Calculated properties

monoclinic ZrO2 (space group P21/c), Cl on O's site, charge +2, spin 1/2, on the O site with 3 Zr at a mean 2.09 Å, about C1 symmetry, nucleus: Zr with 6 O at 2.02 to 2.33 Å and 1 Cl at 2.45 Å, 2.33 Å from the atom with the most spin
functional: DD-PBE0 on HSE06 geometries
remark: this charge is never the stable one; the sign means little, as η is near 1
⁹¹Zr quadrupole coupling constant C$_Q$: 29.0 MHz